When tetragonal Na2CoH5 (space group P4/mmm) (start: HSE06) is calculated with derived from G0W0@HSE06, the narrowing of HSE06's gap by G0W0 is -1.05 eV.
We ran derived from G0W0@HSE06 on tetragonal Mg2CoH5 (space group I4mm) (start: HSE06) and found that its narrowing of HSE06's gap by G0W0 is -0.46 eV.
When rhombohedral La2MnH7 (space group R-3m) (start: HSE06) is calculated with derived from G0W0@HSE06, the narrowing of HSE06's gap by G0W0 is 0.33 eV.